First-principles data

With r²SCAN+rVV10, we obtain for HgAg2SiTe2Se2 (C2) a shear modulus of 12.0 GPa, an E of 32.2 GPa, a Poisson's ratio σ of 0.35, a ρ_calc of 6.44 g/cm³, a modulus of hydrostatic compression of 34.1 GPa and a Ranganathan–Ostoja-Starzewski anisotropy index of 0.92.
With HSE, we obtain for AlGePo (R-3m) a theoretical VBM–CBM gap of 0.6 eV.